Compound, Symmetry, System, Functional, Remark, Energy of substitution [eV]
tetragonal intermetallic CaY2Cu, No. 123, "Li_Cu center, sublattice concentration 1/8", r2SCAN+SOC, doubtful: it includes the strain energy of another functional's geometry, 0.77